{"formula": "O vacancy near the interface of nitrided SiO2 on Si(001)", "case": "1.2 Å into the amorphous SiO2 from interface 1, total charge 0, reaction: Si-Si + H2 → Si-H + H-Si", "xc": "DFT-HSE06", "remark": "one path at one site in one model; not checked against measurements", "forward barrier [eV]": 2.36, "reverse barrier [eV]": 2.17, "reaction energy (final less initial state) [eV]": 0.19}